r²SCAN run on Ba5Dy8Zn4O21 [I4/m, tetragonal] finished: average electron effective mass = 2.20 m0
r2SCAN+rVV10 run on C19H18FNO [P21] finished: average electron effective mass = 21.00 m0
r²SCAN run on Sr2IrTaO6 [Fm-3m, cubic] finished: average electron effective mass = 0.47 m0
r2SCAN+rVV10 run on TlNCl [Immm, orthorhombic] finished: average electron effective mass = 2.00 m0
r²SCAN run on OsBeSi [I4mm, tetragonal] finished: average electron effective mass = 0.54 m0
r2SCAN+rVV10 run on C14H10Cl2N2 [P2_1/c, monoclinic] finished: average electron effective mass = 5.30 m0
r2SCAN+rVV10 run on FrAs4O6Br [P6/mmm] finished: average electron effective mass = 0.41 m0
r²SCAN run on Ag3MgF6 [P2_1/c, monoclinic] finished: average electron effective mass = 13.00 m0
r2SCAN+rVV10 run on C10H14F6N2O4V2 [P-1, triclinic] finished: average electron effective mass = 3.60 m0
r2SCAN+rVV10 run on Tl2PaU2S6 [C2/m, monoclinic] finished: average electron effective mass = 2.30 m0
r2SCAN+U run on fluorite-type CoF2 finished: average electron effective mass = 7.90 m0
r²SCAN run on ZnZrO3 [R-3c] finished: average electron effective mass = 0.50 m0
r²SCAN run on LiNb3O8 [Cmcm] finished: average electron effective mass = 1.10 m0
r2SCAN+U run on SrCaMnTiO6 [P4mm] finished: average electron effective mass = 0.43 m0
r²SCAN run on ordered ZnTe0.2Se0.8 [I-4m2, tetragonal] finished: average electron effective mass = 0.13 m0
r2SCAN+rVV10 run on C3H14F5N [P-1, triclinic] finished: average electron effective mass = 0.80 m0
r2SCAN+rVV10 run on C6H13InO3 [P1, triclinic] finished: average electron effective mass = 2.70 m0
r2SCAN+U run on Mg2FeSbO6 [P2_1/m, monoclinic] finished: average electron effective mass = 41.00 m0
r²SCAN run on monoclinic ZnMoO4 finished: average electron effective mass = 1.30 m0
r²SCAN run on Ag6Mo2O7ClF3 [P3m1] finished: average electron effective mass = 0.87 m0
r²SCAN run on NaCuH3 [P-1, triclinic] finished: average electron effective mass = 0.54 m0
r2SCAN+U run on Ca2TbUO6 [R3] finished: average electron effective mass = 6.80 m0
r2SCAN+rVV10 run on CaGe3Se4 [Pm, monoclinic] finished: average electron effective mass = 0.44 m0
r2SCAN+rVV10 run on FrMnSe2 [C2/c, monoclinic] finished: average electron effective mass = 1.80 m0
r2SCAN+rVV10 run on C14H8AgN3O3 [P-1, triclinic] finished: average electron effective mass = 1.40 m0
r2SCAN+U run on KGe2V3O9 [P63/mmc] finished: average electron effective mass = 23.00 m0
r2SCAN+rVV10 run on BiInSn2Se5 [Cmc2_1, orthorhombic] finished: average electron effective mass = 0.34 m0
r2SCAN+rVV10 run on Rb3La2ErSe6 [C2/m, monoclinic] finished: average electron effective mass = 0.62 m0
r2SCAN+rVV10 run on RbCuCl4 [C2/c, monoclinic] finished: average electron effective mass = 2.70 m0
r²SCAN run on Ag6Se2S [P4_2/mnm, tetragonal] finished: average electron effective mass = 0.20 m0
r²SCAN run on CeTh3O8 [Pm-3m, cubic] finished: average electron effective mass = 12.00 m0
r2SCAN+rVV10 run on C30H30N6O4 [P-1, triclinic] finished: average electron effective mass = 16.00 m0